Calculated properties

hydroxylated monoclinic ZrO2 (001) facet with 7.5 μ-OH groups per nm², Cl atom (in Cl2HHfO; bonded to Hf; accepting an H bond from O; one of 2 alike) of the adsorbed product of the step O-HfCl3* + H2O → O-HfCl2(OH)* + HCl (earlier: HfCl4 binds at O-H and loses Cl as HCl), areal coverage of 0.93 per square nanometer by r2SCAN ΔSCF on r2SCAN+rVV10 geometries (remark: not checked against measurements; the product may have lower forms) → core-level Cl 2p3/2 binding-energy shift (relative to Cl bonded to Hf in gaseous HfCl4) -2.87 eV, initial-state part of the Cl 2p3/2 shift (relative to Cl bonded to Hf in gaseous HfCl4) -1.76 eV, final-state (screening) part of the Cl 2p3/2 shift (relative to Cl bonded to Hf in gaseous HfCl4) -1.11 eV